[r2SCAN] Co diffusion along the Σ17 (410)[001] symmetric tilt grain boundary in fcc Cu (remark: this method missed its lab check; may depend on the cell's width): change in diffusion activation energy from bulk to boundary (direction of lowest activation energy) = -1.31 eV, difference between grain-boundary and bulk activation energies plus segregation energy (lowest-barrier direction) = -1.43 eV
[RPBE] diffusion of Ru along the coincidence interface between Ir(111) and Ti-terminated TiN(111), 16:13 surface unit cells, twist angle 13.9°, in-plane strain in TiN of 0.8% and 0.8% (remark: the same calculation in r2SCAN missed its lab check; an idealized interface; metastable, as the host can rebuild around the defect; not relaxed in its magnetic state): change in diffusion activation energy from bulk to boundary (direction of lowest activation energy) = -0.46 eV, difference between grain-boundary and bulk activation energies plus segregation energy (lowest-barrier direction) = -0.43 eV
[r2SCAN] O diffusion along the coincidence interface of Mo(110) with TiN(001), 12:10 surface unit cells, twist angle 26.2°, in-plane strain in TiN of -1.9% and -4.1% (remark: this method missed its lab check; an idealized interface; the path in the bulk is nearly flat, and its top is unsure): change in diffusion activation energy from bulk to boundary (direction of lowest activation energy) = 1.25 eV, difference between grain-boundary and bulk activation energies plus segregation energy (lowest-barrier direction) = -1.47 eV
[RPBE] Al diffusion along the coincidence interface of Ru(0001) with Si-terminated 3C-SiC(111), matched at 4:3 surface cells, rotated by 30°, SiC strained by 1.4% and 1.4% (remark: the same calculation in r2SCAN missed its lab check; an idealized interface; metastable, as the host can rebuild around the defect): change in diffusion activation energy from bulk to boundary (direction of lowest activation energy) = -0.89 eV, difference between grain-boundary and bulk activation energies plus segregation energy (lowest-barrier direction) = -1.46 eV
[RPBE] Mn diffusion along the coincidence interface of Cu(111) with β-Si3N4(0001), matched at 9:1 surface cells, rotated by 0°, Si3N4 strained by -0.3% and -0.3% (remark: the same calculation in r2SCAN missed its lab check; an idealized interface): change in diffusion activation energy from bulk to boundary (direction of lowest activation energy) = 0.00 eV
[r2SCAN+rVV10] O diffusion along the coincidence interface of Mo(110) with two sheets of graphene, near-coincidence match of 16:22 surface cells, in-plane rotation 6.2°, misfit accommodated by straining graphene -0.1% and -2.6% (remark: the same calculation in r2SCAN missed its lab check; an idealized interface; the path in the bulk is nearly flat, and its top is unsure): change in diffusion activation energy from bulk to boundary (direction of lowest activation energy) = 1.78 eV, difference between grain-boundary and bulk activation energies plus segregation energy (lowest-barrier direction) = -1.35 eV